Simulation summary

compound & symmetry & case & functional & shear modulus [GPa] & Young's modulus [GPa] \\
\hline
CsNaSe & P4/nmm & - & GGA-PBE & 9 & 23 \\
LaAu₂Ga₂ & P4/nmm & spin polarization neglected & r²SCAN & 35 & 93 \\
ScNiAl & P4₁22 & - & r²SCAN & 66 & 167 \\
TaW₂ReB₄ & Pmm2 & - & r²SCAN & 177.6 & 455 \\
Y₂Os₃Ir & P6₃/mmc & - & GGA-PBE & 68 & 184 \\
trirutile-type Li₂GeF₆ & - & - & r²SCAN & 35 & 88 \\
CaThAl₄ & P6/mmm & - & r²SCAN & 46 & 109 \\
NaBaTa2O6 & Fm-3m & - & r²SCAN & 113 & 287 \\
Li₂TeO₄ & Imma & - & r2SCAN+rVV10 & 45 & 114 \\
Ba₂GeSe₄ & P2₁/m & - & r2SCAN+rVV10 & 16 & 40 \\
La₃Pd₄Zn₄ & Immm & - & r²SCAN & 19 & 52 \\
YCoB4 & Imma & - & r²SCAN & 163 & 388 \\